Simulation summary

1. ErBiO3 (space group Ibca): DFT-HSE06 formation enthalpy -2.4 eV atom⁻¹